Formula & Method & Remark & Allen–Feldman thermal conductivity κ$_{AF}$ at 300 K [W m⁻¹ K⁻¹] & Thermal diffusivity α at 300 K [mm²/s] \\
\hline
Ge$_{34}$Se$_{46}$Te$_{20}$ glass & r2SCAN+rVV10 & a learned potential made the glass; this method failed its lab check; its conductivities tend to be low & 0.140 & 0.111 \\
Ge$_{31}$Sb$_{22}$Se$_{47}$ glass & r2SCAN+rVV10 & a learned potential made the glass; this method failed its lab check; its conductivities tend to be low & 0.173 & 0.124 \\
HfO$_x$N$_y$ glass (O:N = 54:46) & r2SCAN+rVV10 & a learned potential made the glass; this method failed its lab check; its conductivities tend to be low & 0.773 & 0.324 \\
SiMgBaAlO$_x$N$_y$ glass (Si:Mg:Ba:Al = 62:17:11:10, O:N = 80:20) & r2SCAN+rVV10 & a learned potential made the glass; this method failed its lab check; its conductivities tend to be low & 0.880 & 0.450 \\
amorphous Si69La25Zr6 oxide & r2SCAN+rVV10 & a learned potential made the glass; this method failed its lab check; its conductivities tend to be low & 0.678 & 0.358 \\
S$_{35}$Si$_{15}$Te$_{50}$ glass & r2SCAN+rVV10 & a learned potential made the glass; the alloy has partly unmixed; this method failed its lab check; its conductivities tend to be low & 0.138 & 0.118 \\
Ta$_{0.54}$Nb$_{0.46}$O$_{2.5}$ glass & r2SCAN+rVV10 & a learned potential made the glass; the cells have voids; this method failed its lab check; its conductivities tend to be low & 0.640 & 0.314 \\
amorphous TaTiBaO$_{x}$ (Ta:Ti:Ba = 71:23:6) & r2SCAN+rVV10 & a learned potential made the glass; this method failed its lab check; its conductivities tend to be low & 0.672 & 0.304 \\